Calculated properties

| formula | space group | case | method | remark | result |
|---|---|---|---|---|---|
| alpha-Al$_{2}$O$_{3}$ | R-3c | In-on-Al substitution (In$_{\mathrm{Al}}$), 1×10²⁰ cm⁻³ defects in the -2 charge state, In displaced from the lattice site on relaxation, without phonon–carrier scattering | PBEsol (partly with r²SCAN force constants) + T-matrix and Boltzmann transport | the same calculation in r2SCAN missed its lab check on dopants that give free carriers | mean phonon-defect scattering rate at 2 THz (mass perturbation only) 1.2 ns⁻¹; mean phonon-defect scattering rate at 3 THz (mass perturbation only) 11 ns⁻¹; mean phonon-defect scattering rate at 4 THz (mass perturbation only) 100 ns⁻¹; mean phonon-defect scattering rate at 6 THz (mass perturbation only) 130 ns⁻¹; mean phonon-defect scattering rate at 8 THz (mass perturbation only) 72 ns⁻¹; mean phonon-defect scattering rate at 12 THz (mass perturbation only) 38 ns⁻¹ |
| gas-phase proton-transfer reaction MoF$_{6}$ + HI → MoF$_{5}$I + HF | - | - | r²SCAN-D4//ωB97X-D3(BJ) | the same calculation in ωB97M-V missed its lab check on transition metals' reaction enthalpies | molar reaction enthalpy Δ$_{r}$H at T = 298 K 38.6 kJ mol⁻¹ |
| SiCl3I adsorbed on Co/Si-terminated CoSi(100) | - | - | rev-vdW-DF2 | - | ΔZPVE on adsorption 0.01 eV; net QTAIM charge on the adsorbate 0.01 e; adsorption-induced work function change at a coverage of one adsorbate per 1.17 nm² -0.50 eV; highest harmonic vibrational frequency of the adsorbate 577 1/cm |
| bond-breaking step that turns adsorbed AlH$_{3}$Cl into adsorbed AlH$_{3}$ plus chlorine adatom on Al/Co-terminated CoAl(110) | - | - | RPBE//rev-vdW-DF2 | - | barrier height from the adsorbed reactant to the transition state 0.20 eV |
| Ge DB with three Ge back bonds near the nitrided-GeO$_{2}$/Ge(001) interface | - | in the germanium, 0.9 Å away from interface 2 | hybrid DFT (HSE06) | one site in one model; this method failed its lab check on Si and SiC | ε(0/-1) − E$_{VBM}$, Ge 0.06 eV; energy from the 0/-1 defect level up to the conduction band minimum of germanium 0.60 eV; 0/-1 trap level above the valence band edge of amorphous GeO$_{2}$ 3.41 eV; energy from the 0/-1 transition level up to the amorphous GeO$_{2}$ CBM 1.78 eV |
| interstitial H in amorphous In-Ga oxide (In:Ga = 1:5) | - | 180-atom sample no. 4 | HISS + transition-state theory with r²SCAN prefactors | a learned potential made the glass; the activation energy is too high, to judge by measurements | log10 of the defect diffusion coefficient in cm²/s for charge state +1 at 100 °C -20.4; log10 of the defect diffusion coefficient in cm²/s for charge state +1 at 200 °C -16.3; log10 of the defect diffusion coefficient in cm²/s for charge state +1 at 300 °C -13.6; log10 of the defect diffusion coefficient in cm²/s for charge state +1 at 400 °C -11.8 |
| clean TiN(100) | - | C atom (bonded to F and 2 C; one of 2 alike) of intact adsorbed hexafluorobutadiene, adsorbed at an areal density of 0.86/nm² | PBEsol ΔSCF on r²SCAN+rVV10 geometries | not checked against measurements; partly dissociated, with a bond stretched by over 18%; at best metastable, as a reacted form is lower | core-level C 1s binding-energy shift (relative to C bonded to 2 C and F in gaseous C4F6, after adding the adsorbate-free surface's work function) -4.70 eV |
| P + Cr system (two neutral atoms in free space) | - | most stable electronic state found, E = 0 for the dissociated atoms | scalar-relativistic PBE0 | not checked against measurements | E$_{int}$ at R = 0.5 Å 761.2 eV; E$_{int}$ at R = 0.6 Å 450.0 eV; E$_{int}$ at R = 0.7 Å 282.2 eV; E$_{int}$ at R = 0.8 Å 172.8 eV; E$_{int}$ at R = 0.9 Å 104.1 eV; E$_{int}$ at R = 1 Å 63.89 eV |
| the gas-phase reaction Se(hmds)2 → Se(hmds) + hmds | - | hmds: bis(trimethylsilyl)amido | ωB97M-V//PBE0-D3(BJ) | not checked against measurements | bond dissociation enthalpy, ΔH_298 236.2 kJ mol⁻¹; Gibbs free energy of reaction at 298 K and 1 bar 162 kJ mol⁻¹; Gibbs free energy of reaction at 500 K and 1 bar 110 kJ mol⁻¹; Gibbs free energy of reaction at 700 K and 1 bar 59 kJ mol⁻¹ |
| Mg-doped m-Hf$_{0.5}$Zr$_{0.5}$O$_{2}$ (P21/c), 3.12 cat% Mg, with 1.56% compensating O vacancies | - | Zr$_{16}$Hf$_{15}$MgO$_{63}$ SQS supercell, one configuration, matched to the polar phase's (111) plane at -1% biaxial strain, own lowest-energy orientation | r²SCAN+rVV10 | the monoclinic phase is strongly distorted | Bader charge of Mg (average) 1.77 e; Bader charge of Hf (average) 2.73 e; Bader charge of Zr (average) 2.69 e; Bader charge of O (average) -1.36 e |
| clean amorphous InGaZnO$_{4}$ | - | C atom (in CF; bonded to F, and to O and Ga of the surface) of reacted CF2 (split into CF (on Ga and O) and F (on Ga and Zn)), adsorbed at an areal density of 0.86/nm² | HSE06 ΔSCF on r²SCAN+rVV10 geometries | not checked against measurements; one small patch, and a learned potential made the glass; other products may be lower; less sure, as electrons probably drifted into a level that the hole pulls down | XPS chemical shift of C 1s vs. C bonded to 2 F in CF$_{2}$(g) -2.78 eV |
| gas-phase reaction P(iPr)Cl2 → PCl2 + iPr | - | - | a collision-limit estimate on CCSD(T)//PBE0-D3(BJ) | not checked against measurements | log10(k∞,max/s⁻¹) at 200 °C -11.0; log10(k∞,max/s⁻¹) at 300 °C -5.7; log10(k∞,max/s⁻¹) at 400 °C -1.9 |